Computed values

Q: What does r2SCAN+rVV10 give for monoclinic MgIn4Te4 [C2/m]?
A: The density is 5.72 g/cm³, the energy above the convex hull of competing phases is 70 meV per atom and the cohesive energy is 2.94 eV atom⁻¹.

Q: What does r2SCAN+rVV10 give for BaNbO3 [Cmcm]?
A: The formation enthalpy is -3.0 eV atom⁻¹.

Task: estimate the DFT (r2SCAN) result for monoclinic Ga12O17S [Cm].
Answer: calculated energy gap 2.4 eV

Task: estimate the PBE0 result for monoclinic Tl11CuPa4F32 [Pm].
Answer: net magnetization 0.0 μ_B/atom